Calculated properties

| Formula | Symmetry | System | Method | Remark | Result |
|---|---|---|---|---|---|
| ZrPt4Hg2Au2 | Imm2, #44 | - | DFT (PBEsol) | doubtful: the cell and its end members may not have kept one structure | alloy formation enthalpy from the I4/mmm parent compounds ZrPt4Au4 and ZrPt4Hg4 -1.423 meV/atom |
| ZrNbGa | P4/nmm, #129 | (100)-oriented surface, 9.6 Å thick film | GAM | - | vacuum work function 3.5 eV |
| TiCrAl6 | P4/mmm, #123 | - | DFT (PBEsol) | - | volume 15 Å³ per atom |
| Cr8N | P42/mnm | - | DFT-LDA | doubtful: it includes the strain energy of another functional's geometry | formation energy -0.1 eV/atom |
| ordered Mg0.2Zn0.8Se0.8Te0.2 | Cm, #8 | (010)-oriented surface, 6.1 Å thick film | DFT (PBEsol) | - | E_surf 0.4 J m-2 |
| Cu11Ga3 | Pm, #6 | neutral V_Cu (site 4 of 6), simulation box of 28 atoms | DFT (PBEsol) | - | near-Fermi-level density of states (DOS, window half-width ≈ 0.4 eV) 0.309 states/eV per atom |
| Hf2Zr2WC5 | R3m, #160 | Ti_Hf (site 2 of 2), x_Ti = 25% | r2SCAN-L | - | near-Fermi-level density of states (DOS, window half-width ≈ 0.4 eV) 0.224 states/eV per atom |
| MgCd3STe3 | R3m | neutral Te vacancy (next to 1 Cd and 3 Mg), 32-atom cell, from the pure elements | DFT (PBEsol) | - | ΔEf 2.9 eV |